dehydrated amorphous SiO2 with strained, exposed Si sites and 1.4 free OH/nm², C atom (in CH3; bonded to 3 H, and to Si of the surface) of reacted AlMe2Cl (split into CH3AlCl (on O) and CH3 (on Si)), coverage 0.69 × 10¹⁴ cm⁻² by HSE06 ΔSCF on r²SCAN+rVV10 geometries (remark: its lab check passed, but had no case like this; one small patch, and a learned potential made the glass; the surface is metastable, as it has a lower form; other products may be lower) → core-level C 1s binding energy (from the vacuum level of the adsorbate-free surface, calibrated to one measured line) 290.57 eV